* the reaction Hf(CH3O)(MeCp)2(NH)* → Hf(CH3O)(MeCp)2* + NH* on Hf/N-terminated HfN(100): harmonic transition-state theory on optB88-vdW//rev-vdW-DF2 (remark: the same calculation in rev-vdW-DF2 missed its lab check on barriers) decadic logarithm of the forward rate coefficient in s⁻¹ at 200 °C -1.6, decadic logarithm of the forward rate coefficient in s⁻¹ at 300 °C 0.7, decadic logarithm of the forward rate coefficient in s⁻¹ at 400 °C 2.3, log10 of the reverse reaction rate per site in s⁻¹ at unit coverages and 300 °C 10.9
* decomposition of surface-bound HCOOH to surface-bound CHOH and O on Mo(321) with 3.0 coadsorbed (CH3)3CN per nm², periodic surface cell of 1.67 square nanometres: harmonic transition-state theory on r2SCAN+rVV10//rev-vdW-DF2 (remark: the same calculation in rev-vdW-DF2 missed its lab check on clean surfaces' barriers; the layer rearranges into a lower form than its reference; the layer has a lower arrangement that the search missed; counts from the reactant's rearranged layer; the search may have missed a lower arrangement of the layer) decadic logarithm of the forward rate coefficient in s⁻¹ at 200 °C 10.3, decadic logarithm of the forward rate coefficient in s⁻¹ at 300 °C 10.8, decadic logarithm of the forward rate coefficient in s⁻¹ at 400 °C 11.2, log10 of the reverse reaction rate per site in s⁻¹ at unit coverages and 300 °C -1.4
* reaction Ru(Me-amd)2(CO)2* → Ru(Me-amd)(CO)2* + Me-amd* on Al/Ru-terminated RuAl(110), Me-amd: N,N'-dimethylacetamidinate: harmonic transition-state theory on RPBE//rev-vdW-DF2 decadic logarithm of the forward rate coefficient in s⁻¹ at 200 °C 11.4, decadic logarithm of the forward rate coefficient in s⁻¹ at 300 °C 11.8, decadic logarithm of the forward rate coefficient in s⁻¹ at 400 °C 12.1, log10 of the reverse reaction rate per site in s⁻¹ at unit coverages and 300 °C -2.9, reactive sticking coefficient at 300 °C (log10) -8.3
* IrF6* + Si* → IrF5* + SiF* on Ir(100): harmonic transition-state theory on optB88-vdW//rev-vdW-DF2 (remark: the same calculation in rev-vdW-DF2 missed its lab check on barriers; the path may rise further; only an estimate, as no saddle converged) log10 of the forward rate coefficient in s⁻¹ per surface site at 200 °C, for unit coverages of the reactants 11.2, log10 of the forward rate coefficient in s⁻¹ per surface site at 300 °C, for unit coverages of the reactants 11.4, log10 of the forward rate coefficient in s⁻¹ per surface site at 400 °C, for unit coverages of the reactants 11.5, log10 of the reverse reaction rate per site in s⁻¹ at unit coverages and 300 °C -15.2
* Al(CH3)3* → Al(CH3)2* + CH3* elementary step on ruthenium (0001) with 2.5 acac ligands per square nanometre, 1.59 nm² cell, acac: acetylacetonate: harmonic transition-state theory on optB88-vdW//rev-vdW-DF2 (remark: the same calculation in rev-vdW-DF2 missed its lab check on clean surfaces' barriers; an adsorbed state may be short-lived; the barrier may be too low, as DFT didn't follow the whole path; the saddle is mainly another motion than the bond's breaking; may be too fast, as any rise to the separated fragments isn't counted) decadic logarithm of the forward rate coefficient in s⁻¹ at 200 °C 8.5, decadic logarithm of the forward rate coefficient in s⁻¹ at 300 °C 9.1, decadic logarithm of the forward rate coefficient in s⁻¹ at 400 °C 9.6
* reaction Cu(iPr-amd)* → Cu* + iPr-amd* on Al-terminated θ-CuAl2(001) precovered with 0.5 iPr-amd per nm², 1.83 nm² cell, iPr-amd: N,N'-diisopropylacetamidinate: harmonic transition-state theory on r2SCAN+rVV10//rev-vdW-DF2 (remark: the same calculation in rev-vdW-DF2 missed its lab check on clean surfaces' barriers; the surface itself rearranges; the barrier may be far too high, as the top wasn't joined to the reactant; no saddle, as the path falls straight to the products; may be too fast, as any rise to the separated fragments isn't counted) decadic logarithm of the forward rate coefficient in s⁻¹ at 200 °C 7.7, decadic logarithm of the forward rate coefficient in s⁻¹ at 300 °C 8.5, decadic logarithm of the forward rate coefficient in s⁻¹ at 400 °C 9.0, log₁₀ of the reaction probability per gas-surface collision at 300 °C, without blocking by the layer 0.0
* SiClF(ads) → SiF(ads) + Cl(ads) on tetragonal MoSi2(110) (Mo/Si termination): harmonic transition-state theory on rev-vdW-DF2 (remark: this method missed its lab check on barriers) decadic logarithm of the forward rate coefficient in s⁻¹ at 200 °C 11.3, decadic logarithm of the forward rate coefficient in s⁻¹ at 300 °C 11.6, decadic logarithm of the forward rate coefficient in s⁻¹ at 400 °C 11.8, log10 of the reverse reaction rate per site in s⁻¹ at unit coverages and 300 °C 9.3
* HCOOH* → HCO* + OH* elementary step on rhodium (211) with 1.7 acac ligands per square nanometre, 1.78 nm² cell, acac: acetylacetonate: harmonic transition-state theory on optB88-vdW//rev-vdW-DF2 (remark: the same calculation in rev-vdW-DF2 missed its lab check on clean surfaces' barriers) decadic logarithm of the forward rate coefficient in s⁻¹ at 200 °C 7.2, decadic logarithm of the forward rate coefficient in s⁻¹ at 300 °C 8.0, decadic logarithm of the forward rate coefficient in s⁻¹ at 400 °C 8.6, log10 of the reverse reaction rate per site in s⁻¹ at unit coverages and 300 °C 3.0
* CH3CO* → CH3C* + O* on Al/Cu-terminated η2-CuAl(001) (axes b < c < a): harmonic transition-state theory on rev-vdW-DF2 (remark: this method missed its lab check on barriers) decadic logarithm of the forward rate coefficient in s⁻¹ at 200 °C 4.4, decadic logarithm of the forward rate coefficient in s⁻¹ at 300 °C 5.7, decadic logarithm of the forward rate coefficient in s⁻¹ at 400 °C 6.7, log10 of the reverse reaction rate per site in s⁻¹ at unit coverages and 300 °C 1.9
* dissociation of SiBr2Cl* into SiBrCl* and Br* on the Si-terminated HfSi(210) surface (lattice parameters b < c < a): harmonic transition-state theory on RPBE//rev-vdW-DF2 decadic logarithm of the forward rate coefficient in s⁻¹ at 200 °C 12.0, decadic logarithm of the forward rate coefficient in s⁻¹ at 300 °C 12.1, decadic logarithm of the forward rate coefficient in s⁻¹ at 400 °C 12.2, log10 of the reverse reaction rate per site in s⁻¹ at unit coverages and 300 °C 9.7
* bond scission in adsorbed SiICH3 yielding SiCH3* + I* on the Si/Ti-terminated (131) plane of the C54 polymorph of TiSi2 (Miller indices for a < b < c): harmonic transition-state theory on rev-vdW-DF2 (remark: this method missed its lab check on barriers) decadic logarithm of the forward rate coefficient in s⁻¹ at 200 °C 11.5, decadic logarithm of the forward rate coefficient in s⁻¹ at 300 °C 11.6, decadic logarithm of the forward rate coefficient in s⁻¹ at 400 °C 11.7, log10 of the reverse reaction rate per site in s⁻¹ at unit coverages and 300 °C 3.3